{"compound": "cubic ScRhPtCu", "space_group": "#216", "method": "DFT (r2SCAN)", "Bader partial charge averaged over Sc sites [e]": 1.64, "Bader partial charge averaged over Rh sites [e]": -0.65, "Bader partial charge averaged over Pt sites [e]": -1.13, "Bader partial charge averaged over Cu sites [e]": 0.14}
{"compound": "cubic CaLaAgZn", "space_group": "#216", "method": "DFT (r2SCAN)", "Bader partial charge averaged over Ca sites [e]": 1.32, "Bader partial charge averaged over La sites [e]": 1.24, "Bader partial charge averaged over Ag sites [e]": -1.39, "Bader partial charge averaged over Zn sites [e]": -1.17}
{"compound": "YTe2S", "space_group": "Cmcm", "method": "r²SCAN+rVV10", "Bader partial charge averaged over Y sites [e]": 1.97, "Bader partial charge averaged over Te sites [e]": -0.28, "Bader partial charge averaged over S sites [e]": -1.41}
{"compound": "Cs2NaCeCl6", "space_group": "Fm-3m", "method": "r²SCAN+U", "Bader partial charge averaged over Cs sites [e]": 0.90, "Bader partial charge averaged over Na sites [e]": 0.88, "Bader partial charge averaged over Ce sites [e]": 2.07, "Bader partial charge averaged over Cl sites [e]": -0.79}
{"compound": "rhombohedral Ag2TiTeO6", "space_group": "#146", "method": "DFT (r2SCAN)", "Bader partial charge averaged over Ag sites [e]": 0.74, "Bader partial charge averaged over Ti sites [e]": 2.33, "Bader partial charge averaged over Te sites [e]": 3.38, "Bader partial charge averaged over O sites [e]": -1.20}
{"compound": "Ag2ZnGeTe4", "space_group": "I-42m", "method": "r²SCAN+rVV10", "Bader partial charge averaged over Ag sites [e]": 0.12, "Bader partial charge averaged over Zn sites [e]": 0.59, "Bader partial charge averaged over Ge sites [e]": 0.48, "Bader partial charge averaged over Te sites [e]": -0.33}
{"compound": "tetragonal LiAg2PO4", "space_group": "#82", "method": "DFT (r2SCAN)", "Bader partial charge averaged over Li sites [e]": 0.90, "Bader partial charge averaged over Ag sites [e]": 0.66, "Bader partial charge averaged over P sites [e]": 3.85, "Bader partial charge averaged over O sites [e]": -1.52}
{"compound": "triclinic Zr6ZnN", "space_group": "#2", "method": "DFT (r2SCAN)", "Bader partial charge averaged over Zr sites [e]": 0.58, "Bader partial charge averaged over Zn sites [e]": -1.51, "Bader partial charge averaged over N sites [e]": -1.95}
{"compound": "orthorhombic NbAlB4", "space_group": "#71", "method": "DFT (r2SCAN)", "Bader partial charge averaged over Nb sites [e]": 1.32, "Bader partial charge averaged over Al sites [e]": 2.31, "Bader partial charge averaged over B sites [e]": -0.91}
{"compound": "Sc5Co4Pt", "space_group": "P4/mmm", "method": "DFT (r2SCAN)", "Bader partial charge averaged over Sc sites [e]": 1.47, "Bader partial charge averaged over Co sites [e]": -1.42, "Bader partial charge averaged over Pt sites [e]": -1.67}
{"compound": "monoclinic Ni3Sn5Sb", "space_group": "#10", "method": "DFT (r2SCAN)", "Bader partial charge averaged over Ni sites [e]": -0.51, "Bader partial charge averaged over Sn sites [e]": 0.30, "Bader partial charge averaged over Sb sites [e]": 0.03}
{"compound": "triclinic C7H5ON", "space_group": "#2", "method": "r²SCAN+rVV10", "Bader partial charge averaged over C sites [e]": 0.22, "Bader partial charge averaged over H sites [e]": 0.20, "Bader partial charge averaged over O sites [e]": -1.22, "Bader partial charge averaged over N sites [e]": -1.33}
{"compound": "hexagonal Hf4AlSnN2", "space_group": "#187", "method": "DFT (r2SCAN)", "Bader partial charge averaged over Hf sites [e]": 1.45, "Bader partial charge averaged over Al sites [e]": -0.87, "Bader partial charge averaged over Sn sites [e]": -0.98, "Bader partial charge averaged over N sites [e]": -1.98}
{"compound": "hexagonal La3TiAs5", "space_group": "#193", "method": "DFT (r2SCAN)", "Bader partial charge averaged over La sites [e]": 1.60, "Bader partial charge averaged over Ti sites [e]": 1.44, "Bader partial charge averaged over As sites [e]": -1.25}
{"compound": "C14H11NO4", "space_group": "C2/c", "method": "r²SCAN+rVV10", "Bader partial charge averaged over C sites [e]": 0.28, "Bader partial charge averaged over H sites [e]": 0.22, "Bader partial charge averaged over O sites [e]": -1.24, "Bader partial charge averaged over N sites [e]": -1.34}
{"compound": "monoclinic MgMnGe2O6", "space_group": "#14", "method": "r²SCAN+U", "Bader partial charge averaged over Mg sites [e]": 1.77, "Bader partial charge averaged over Mn sites [e]": 1.57, "Bader partial charge averaged over Ge sites [e]": 2.46, "Bader partial charge averaged over O sites [e]": -1.38}